Simulation summary

| formula | space group | theory | result |
|---|---|---|---|
| PtAu5Zn6 | Immm | r2SCAN | volume 15.4 Å³/atom |
| Ag1 Nb1 O6 U1 | P-31c, trigonal | r2SCAN | Nb–O nearest-neighbor distance 2.00 angstrom; U–O nearest-neighbor distance 2.08 angstrom; Ag–O nearest-neighbor distance 2.48 angstrom |
| Fe4 W1 Zr1 | F-43m, cubic | r2SCAN | unscreened Drude plasma energy 3.55 eV; ħω of the lowest plasmon 19.86 eV; fraction of incident sunlight absorbed by an opaque specimen 39 %; luminous transmittance of a 10 nm thick film 15 %; absorptive part ε2 of the interband dielectric function averaged from 800 to 2500 nm 45 |
| Au2 Cu1 Ni1 | Cmmm, orthorhombic | r2SCAN | total magnetic moment per atom 0.00 μB per atom |
| ScNb2Ga4 | I4/mmm | r2SCAN | volume 17.3 Å³/atom |
| Ta4 Zn5 | I4/mmm, tetragonal | r2SCAN | EFG tensor eigenvalue Vzz for Ta -10.4 ×10²¹ V/m²; EFG asymmetry parameter η at the Ta site 0.84; Ta quadrupolar coupling constant CQ (absolute value) 799 MHz; max. NQR freq. (Ta) 158 MHz |
| CuTi4S8 | R-3m | r2SCAN | volume-normalized absorption cross section of a small nanosphere in water (400–700 nm) 14 μm²/μm³; volume-normalized absorption cross section of a small nanosphere in water (700–1350 nm) 5.0 μm²/μm³ |
| Cu3 Te2 | P-421m, tetragonal | r2SCAN | enthalpy of formation -0.07 eV per atom |